tetragonal Cd1 Ge1 K2 Se4 [I$\bar{4}$2m], (100) surface plane, 11.9 Å film
functional: GGA-PBEsol
E$_{vac}$ − E$_{CBM}$: 3.8 eV

tetragonal Co4 Hf5 Pd1 [P4/mmm], (110) surface plane, 8.8 Å film
functional: r2SCAN+rVV10
work function φ: 4.1 eV